Q: What does HSE06 give for BaSrCo<sub>4</sub>O<sub>8</sub> (barium strontium cobalt oxide) (space group P-31m, trigonal) (keeping the BaSrFe<sub>4</sub>O<sub>8</sub> lattice)?
A: The maximum local spin moment is 3.084 μ_B.

Task: estimate the r2SCAN result for ordered In<sub>0.4</sub>Ga<sub>0.6</sub>N (space group R3m, rhombohedral).
Answer: atomic volume 13.1 Å3/atom

Task: estimate the WC result for ScTaN<sub>2</sub>O (space group P4mm, tetragonal).
Answer: effective mass of electrons 0.30 m_e

Task: estimate the BLYP result for AgBGe<sub>4</sub>N<sub>4</sub> (space group P-43m, cubic) (remark: without LO-TO splitting).
Answer: ω<sub>max</sub>(Γ) 993 cm⁻¹

Q: What does r²SCAN+rVV10 give for C<sub>22</sub>H<sub>12</sub>S<sub>4</sub> (space group P-1, triclinic) (remark: doubtful: the cell isn't fully relaxed)?
A: The m<sub>h</sub>* (harmonic average over directions) is 3.795 m_e.

Q: What does SOGGA give for Ag<sub>2</sub>GeS<sub>3</sub> (space group P1, triclinic) (remark: doubtful: it includes the strain energy of another functional's geometry)?
A: The E<sub>f</sub> is -0.09 eV/atom.
As measured, Ag2GeS3 (Cmc21) has a formation enthalpy of -198 kJ/mol (298 K, EMF).

Task: estimate the PBEsol result for the U-Ni-In compound UNi<sub>2</sub>In (space group Fm-3m, cubic) (biaxial ε<sub>∥</sub> = +2.4%, (001) plane).
Answer: atomic volume 16.7 Å3/atom

Task: estimate the r2SCAN result for Ga<sub>4</sub>N<sub>3</sub>P (space group R3m, rhombohedral) (external pressure of 8 GPa).
Answer: atomic volume 12.7 Å3/atom

Task: estimate the PET-MAD-S 1.6 (machine-learned potential) result for Al<sub>3</sub>BNAs<sub>3</sub> (space group Cm, monoclinic).
Answer: lowest zone-centre optic mode frequency (negative when imaginary) 90.02 cm⁻¹

Task: estimate the rev-vdW-DF2 result for beta-SnS (space group Cmcm) (-0.8% uniaxial strain along [010]).
Answer: median of the optical transition energies 2.449 eV, strain energy 0.317 meV/atom and axial stress under uniaxial loading (tensile positive) -0.458 GPa

Q: What does GFN1-xTB (tight binding) give for InAl<sub>2</sub>As<sub>3</sub> (indium aluminum arsenide) (space group Cm, monoclinic) (ordered variant in Imm2)?
A: The atomic volume is 22.8 Å3/atom.

Q: What does PBEsol+SOC give for MgMnTeO<sub>6</sub> (space group P312, trigonal) (remark: not the ground state)?
A: The magnetic moment per atom is 0.33 μB/atom.

Task: estimate the LDA result for La<sub>6</sub>GeTe<sub>3</sub>S<sub>2</sub> (space group C2/m, monoclinic) (ε_[010] = -1.2%, uniaxial).
Answer: calculated E<sub>g</sub> 0.00 eV

Q: What does HSE06 give for Cd<sub>2</sub>Zn<sub>4</sub>STe<sub>2</sub>Se<sub>3</sub> (space group Cm, monoclinic) (biaxial ε<sub>∥</sub> = -2%, (001) plane)?
A: The calculated E<sub>g</sub> is 1.80 eV.

Task: estimate the r2SCAN result for Al5NAs3Sb (space group Cm).
Answer: atomic volume 21.9 Å3/atom

Q: What does PBEsol give for Ir2Co3PtAl2 (space group Pmmm)?
A: The magnetic moment per atom is 0.59 μB/atom.